Compound & Symmetry & Functional & Electron DOS mass m$_{de}$ [m0] & N$_{c}$ at 300 K [cm⁻³] & E(next same-spin CB) − E(lowest CB) [eV] & Hole effective mass [m0] & DOS effective mass m*$_{DOS}$ (holes) [m0] & Effective density of states for holes at T = 300 K [cm⁻³] \\
\hline
Tl$_{3}$Sc$_{3}$NpSe$_{8}$ & R$\bar{3}$m & r2SCAN+rVV10 & 5.7 & 3.4e+20 & 0.04 & 0.33 & 0.39 & 6.1e+18 \\